Simulation summary

1. Ca4 O8 Si1 Ti1 (space group Cmmm, no. 65): PBEsol+U (remark: doubtful: the cell and its end members may not have kept one structure) ΔH_mix relative to Ca2SiO4 (I4/mmm) and Ca2TiO4 (I4/mmm) -17.38 meV atom⁻¹